DFT results

We ran harmonic transition-state theory on optB88-vdW//rev-vdW-DF2 on the reaction MoCp(CO)2(NO)* + H* → Mo(CO)2(NO)* + CpH* on Mo(321) precovered with 10.8 H per nm² (1.67 nm² cell) (remark: the same calculation in rev-vdW-DF2 missed its lab check on clean surfaces' barriers; an adsorbed state may be short-lived; the layer rearranges into a higher form than its reference, and a lower one may exist; only an estimate, as no saddle converged; may be too fast, as any rise to the separated fragments isn't counted; further bonds break past the saddle) and found that its log₁₀(k_1/s⁻¹), forward step, per site with θ = 1 for each adsorbed reactant, T = 200 °C is -14.5, its log₁₀(k_1/s⁻¹), forward step, per site with θ = 1 for each adsorbed reactant, T = 300 °C is -9.3 and its log₁₀(k_1/s⁻¹), forward step, per site with θ = 1 for each adsorbed reactant, T = 400 °C is -5.7.

We ran r²SCAN on r²SCAN+rVV10 geometries on a free-standing (-111) film of 5 cation layers cut from monoclinic (P21/c) Hf0.5Zr0.5O2 (Hf and Zr in alternate planes, with 4 × (O replaced by NH) on each face per 44 Å² cell) (remark: not checked against measurements; sensitive to the arrangement of H) and found that its vacuum-level difference ΔE_vac between the two sides (absolute value) is 0.02 eV.

When the gas-phase protolysis Ti(N(CH3)2)3Cp + CH3OH → Ti(N(CH3)2)2(CH3O)Cp + HN(CH3)2 is calculated with ωB97M-V//ωB97X-D3(BJ), the Eckart κ(T) for the highest transition state at T = 100 °C is 1.3, the Eckart κ(T) for the highest transition state at T = 200 °C is 1.2, the Eckart κ(T) for the highest transition state at T = 300 °C is 1.1 and the Eckart κ(T) for the highest transition state at T = 400 °C is 1.1.

When intact adsorbed Zr(OEt)4 on hydroxylated α-cristobalite SiO2(101) (single silanols, 4.9 OH/nm²) (at a coverage of 0.61/nm²) is calculated with r²SCAN on r²SCAN+rVV10 geometries, the adsorbate-induced vacuum level shift relative to the adsorbate-free surface is -0.36 eV.

When a Mn-on-Ga substitution next to a Sc-on-Ga substitution in gallium nitride (charge +1, spin 3/2, about Cs symmetry, nucleus: Ga with 4 N at 1.93 to 1.97 Å, 3.19 Å from the atom with the most spin, mean of 2 alike) is calculated with PBEsol on HSE06 geometries, the nuclear quadrupole coupling constant (NQCC) of gallium-69 is 12.9 MHz and the site spin magnetisation (Voronoi-cell integration) is 0.016 electrons.

When a Mg-on-Hf substitution next to a Ti-on-Hf substitution in monoclinic hafnium oxide [P21/c] (total magnetic moment 0 μB for q = 0 and 1 μB for q = -1, metastable configuration at q = -1) is calculated with hybrid DFT (HSE06) (remark: one charge is never the lowest (negative U); the host also self-traps holes; such barriers missed their lab check, and real ones can be far lower), the classical barrier for hole capture at charge state -1 (configuration-coordinate diagram) is 1.84 eV and the Marcus-theory energy barrier to hole capture, initial charge -1 is 1.52 eV.

When gaseous Zr(NMe2)3(OSiH3)⁺ (doublet, cation of: tris(dimethylamido)(siloxo)zirconium) is calculated with ωB97X-D3(BJ), the Hirshfeld charge of the zirconium atom is 0.79 e, the least positive Hirshfeld partial charge on a dimethylamido (NMe2) ligand is -0.01 e, the highest Hirshfeld charge on an NMe2 ligand is 0.40 e, the Hirshfeld population charge on the siloxy ligand is -0.20 e, the Hirshfeld atomic spin population of zirconium is -0.01 and the minimum Hirshfeld spin population on a single dimethylamido ligand is 0.02.

We ran r²SCAN with semicore states on a Ga atom (bonded to 5 O at 1.82 to 2.28 Å) in a-Ga-Zn-O (cation ratio Ga:Zn = 1:1) (pristine structure from quench run 3) (remark: such values missed their lab check; a learned potential made the glass) and found that its ⁷¹Ga QCC (C_Q) is -32.3 MHz.

When a loss peak (mostly the Si-H stretch of SiH bonded to three Si) in the infrared difference spectrum (after less before, reacting groups only, field normal to the surface, 20 cm-1 line width) of the step Si-H* + B2H6 → Si-B2H5* + H2 on 2×1-reconstructed (100) face of silicon with one hydrogen atom chemisorbed on every dimer atom (1.2 nm² supercell) is calculated with r²SCAN+rVV10 (remark: the product may have lower forms), the harmonic frequency is 2156 1/cm.

We ran r²SCAN+rVV10 on the reaction Sb(CH3)3(g) → Sb(CH3)2* + CH3* (dissociative adsorption; Sb(CH3)2 goes to the As atom and CH3 to the Ga atom) at two bonded surface atoms (bare Ga and bare As) on bare GaAs(110) (surface cell area 1.35 nm²) (remark: not checked against measurements) and found that its precursor-state adsorption energy before reaction (negative = bound) is -1.14 eV and its reaction energy with the separated reactants as the zero of energy, to the product is -1.36 eV.

When B on S's site in 1T-HfS2 [P-3m1] is calculated with r²SCAN+rVV10 with HSE06 band edges, the (3+/1+) thermodynamic transition level above the valence band edge is 1.08 eV, the (3+/1+) thermodynamic transition level below the conduction band edge is 0.77 eV, the (1+/2-) thermodynamic transition level above the valence band edge is 1.54 eV and the (1+/2-) thermodynamic transition level below the conduction band edge is 0.31 eV.

We ran DFT (r2SCAN) on an O atom (bonded to 4 Zn; 2.97 Å from the defect) at interstitial H (charge -1; as a hydroxyl; nearest metals Zn at 2.4 Å, Ga at 2.4 Å, Zn at 2.4 Å, Zn at 2.7 Å and Ga at 3.1 Å) in amorphous In-Ga-Zn-O (In:Ga:Zn = 2:1:3) (remark: not checked against measurements; a learned potential made the glass; it may ionize in a larger cell; metals trap two of the electrons, and in HSE06 such forms are almost never as stable as charge +1; without the cell's charged background, about 0.2 eV higher per unit of positive charge; with the core hole its sign may differ) and found that its O 1s BE shift (initial state only) vs. mean O BE of the defect-free film is -0.18 eV and its initial-state oxygen 1s core-electron binding energy minus that of the same atom without the defect is -0.28 eV.

When a Mn-on-La substitution in hexagonal lanthanum oxide (charge -1, spin 5/2, about C3v symmetry, nucleus: Mn with 4 O at 2.08 to 2.15 Å, part of the defect and with the most spin) is calculated with DD-PBE0 on HSE06 geometries, the site spin magnetisation (Voronoi-cell integration) is 4.651 electrons.

When the ligand transfer O* + Htfac → O-H* + tfac* (tfac = trifluoroacetylacetonate), which hands tfac to a top Ti atom (originally bonded to 5 O) on uncovered (110) surface of TiO2 in the rutile structure (surface unit cell of 1.15 nm²) is calculated with r²SCAN+rVV10 (remark: not checked against measurements; sensitive to the slab's thickness), the adsorption energy of the unreacted molecule (negative = exothermic) is -1.50 eV and the reaction energy with the separated reactants as the zero of energy is -2.20 eV.

We ran PBEsol on r²SCAN geometries on vacancy-mediated Zr diffusion in titanium diboride [P6/mmm] (on the Ti sublattice, in a pair with one Ti vacancy) (remark: the same calculation in r2SCAN missed its lab check; may not be converged with the cell's size) and found that its extrinsic diffusion activation energy (fixed vacancy concentration) is 6.45 eV.

We ran RPBE//rev-vdW-DF2 on H2O adsorbed on Rh(111) precovered with 3.0 CH2CHCH2 per nm² (1.01 nm² cell) (remark: the same calculation in rev-vdW-DF2 missed its lab check on clean surfaces; it binds differently on the clean surface) and found that its change in adsorption energy relative to the clean surface (positive = weaker binding) is 0.12 eV.

When Fe on W's site at the 1/2⟨111⟩ 71° mixed dislocation in tungsten [Im-3m] (Burgers vector b = 1/2⟨111⟩, ξ = ⟨111⟩, glide on (110), linear defect density of 1 per 8.2 Å) is calculated with DFT (PBEsol) (remark: the same calculation in r2SCAN missed its lab check), the binding energy to the dislocation (positive = attractive) is 1.30 eV.

We ran hybrid DFT (HSE06) on V_O near the Si2N2O/Si(001) interface (1.8 Å inside amorphous Si2N2O from interface 2, site with 2 bonds to Si, E_F set at E_V of Si, exchange with O2 molecules) (remark: one site in one model; the defect moves or rebonds away from this site; its rebonding leaves an atom further out short of a bond; not checked against measurements) and found that its ΔE_f, charge state +1 is 4.19 eV.

When a Cl atom (in Cl3Zr; bonded to Zr) of reacted ZrCl4 (split into Cl3Zr (on Ga and O) and Cl (on Ga)) on bare β-Ga2O3 (010) surface (at a coverage of 0.73/nm²) is calculated with r²SCAN ΔSCF on r²SCAN+rVV10 geometries (remark: its lab check passed, but had no case like this; the surface is metastable, as it has a lower form; other products may be lower), the Cl 2p3/2 core-level binding energy (CLBE, from the surface's pre-adsorption vacuum level, aligned to one measured peak) is 203.66 eV.

We ran HISS on an O vacancy near the interface of SiO2 on the polar faces of 4H-SiC (model 3) (0.6 Å into the amorphous SiO2 from interface 2, the C face, (000-1), of 4H-SiC against SiO2, total charge 0, reaction: Si-C + H2 → Si-H + H-C) (remark: one path at one site in one model; may include a change elsewhere in the stack; not checked against measurements) and found that its energy of the reaction-path starting point relative to the neutral site and H2 at infinite separation is 0.10 eV, its relative energy of the transition state (zero: separated neutral site and H2 gas molecule) is 3.04 eV and its energy of the reaction-path end point relative to the neutral site and H2 at infinite separation is 0.43 eV.

When vacancy-mediated Zr diffusion in divanadium nitride [P-31m] (substituting for V, as a complex with a vacant V site) is calculated with optB86b-vdW on r²SCAN geometries (remark: not checked against measurements), the solute–vacancy binding energy (positive = attractive) is 0.30 eV.

When N on O's site in rutile SnO2 [P42/mnm] (net spin 1 μB at charge 0 and 0 μB at charge -1) is calculated with DD-r²SCAN, the acceptor ionization energy (0/1-) is 3.22 eV and the (0/1-) thermodynamic transition level below the conduction band edge is 0.77 eV.

When polar Pca2₁ ZrO2 containing Al on 12.5% of cation sites together with compensating O-site vacancies on 3.12% of O sites (biaxially strained (+2%) (111) film, single Zr28Al4O62 SQS, coherent polarization reversal, O-crossing path through Pbcm (cation planes traversed)) is calculated with r²SCAN+rVV10 (remark: not checked against measurements; the polar phase is strongly distorted), the energy barrier for polarization reversal is 149.0 meV per formula unit, the ΔE between final and initial polarization states, E_final − E_initial, with dopants kept on their original sites is 14.1 meV per formula unit, the half the switched polarization along c is 82.4 μC cm⁻² and the out-of-plane spontaneous polarization is 46.4 μC cm⁻².

We ran DD-RSH-CAM on a La-on-Zr substitution in zirconium silicate [I41/amd] (remark: less sure for a partly filled d or f shell; a lower state may be missing; this method missed its lab check) and found that its (1+/1-) thermodynamic transition level above the valence band edge is 1.46 eV and its (1+/1-) thermodynamic transition level below the conduction band edge is 6.54 eV.